Computed values

aqueous [Ba(H2PO4)(H2O)7]⁺, dodecahedral, singlet, ligand bound by 1 phosphoryl O, protonated at phosphoryl O ×2; ligand, in any protonation state: phosphate | B3LYP-D4/C-PCM with 12 explicit outer waters | mean Ba–O_phosphoryl distance 2.706 Å | average Ba–OH₂ bond length 2.874 Å | number of H-bonds donated by the solute to the outer waters 12 | H-bond count with outer waters (solute as acceptor) 7